monoclinic Nb2Se3 in P2_1/m
functional: HSEsol+SOC
electronic density of states near the Fermi level (within about 0.4 eV): 0.337 states/eV per atom

monoclinic Pd2Pb2SeS in Pc, 2 + 2 superlattice
functional: WC
electronic density of states near the Fermi level (within about 0.4 eV): 0.330 states/eV per atom

tetragonal Ca2Co2SnSi in P4mm, 1 + 1 superlattice
functional: r2SCAN
electronic density of states near the Fermi level (within about 0.4 eV): 0.694 states/eV per atom

NbMoN in P4/nmm
functional: r2SCAN
electronic density of states near the Fermi level (within about 0.4 eV): 0.299 states/eV per atom

A15 Cr3Rh in Pm-3n
functional: r2SCAN
electronic density of states near the Fermi level (within about 0.4 eV): 1.396 states/eV per atom

trigonal Li2LaYCu4P4 in P-3m1, 1 + 1 superlattice
functional: AM05
electronic density of states near the Fermi level (within about 0.4 eV): 0.102 states/eV per atom

rhombohedral BiInP2 in R3m
functional: HSE06
electronic density of states near the Fermi level (within about 0.4 eV): 0.302 states/eV per atom

monoclinic Y2Ir2AlGa2 in Cm
functional: HSE12s
electronic density of states near the Fermi level (within about 0.4 eV): 0.405 states/eV per atom

rhombohedral Sc3B in R-3m
functional: MGGAC
electronic density of states near the Fermi level (within about 0.4 eV): 1.225 states/eV per atom

tetragonal Ir4CoPtNi2 in P-4m2, 2 + 2 superlattice
functional: r2SCAN
electronic density of states near the Fermi level (within about 0.4 eV): 1.190 states/eV per atom

monoclinic Ti2HfTaC2N2 in C2/m, 2 + 2 superlattice
functional: HISS
electronic density of states near the Fermi level (within about 0.4 eV): 0.260 states/eV per atom

monoclinic Zn2InGaP2O2 in Pm, 1 + 1 superlattice
functional: r2SCAN
electronic density of states near the Fermi level (within about 0.4 eV): 0.078 states/eV per atom

Co4NiPt in P21/m, 4 + 4 superlattice
functional: PBEsol
electronic density of states near the Fermi level (within about 0.4 eV): 1.125 states/eV per atom
spin polarisation near the Fermi level: -56.98 %
highest spin moment of any atom: 1.711 Bohr magnetons

TiNiPt2Ga2 in Amm2
functional: r2SCAN
electronic density of states near the Fermi level (within about 0.4 eV): 0.627 states/eV per atom

orthorhombic NbMoW6 in Pmmm, 1 + 1 superlattice
functional: r2SCAN
electronic density of states near the Fermi level (within about 0.4 eV): 0.417 states/eV per atom

monoclinic RhLi2Ga in P2_1/m
functional: PBEsol
electronic density of states near the Fermi level (within about 0.4 eV): 0.378 states/eV per atom

tetragonal LaRuIrAsSi in P4mm, 2 + 2 superlattice
functional: r2SCAN
electronic density of states near the Fermi level (within about 0.4 eV): 0.448 states/eV per atom

orthorhombic CrWB8 in Pmn2_1, 2 + 2 superlattice
functional: HSE06
electronic density of states near the Fermi level (within about 0.4 eV): 0.084 states/eV per atom

tetragonal Hf4GaGe in P4/nbm, 1 + 1 superlattice
functional: AM05
electronic density of states near the Fermi level (within about 0.4 eV): 0.743 states/eV per atom

A15 Mo3Ge in Pm-3n
functional: HSE06
electronic density of states near the Fermi level (within about 0.4 eV): 0.405 states/eV per atom

LaPtGe2 in Cmcm
functional: HSE06
electronic density of states near the Fermi level (within about 0.4 eV): 0.291 states/eV per atom

Ta4WRu in P4/mmm
functional: OFR2
electronic density of states near the Fermi level (within about 0.4 eV): 0.560 states/eV per atom

rhombohedral Sc4AuCuAgCd in R3m, 1 + 1 superlattice
functional: AM05
electronic density of states near the Fermi level (within about 0.4 eV): 0.922 states/eV per atom

tetragonal SrAu2Sn2 in P4/nmm
functional: r2SCAN
electronic density of states near the Fermi level (within about 0.4 eV): 0.401 states/eV per atom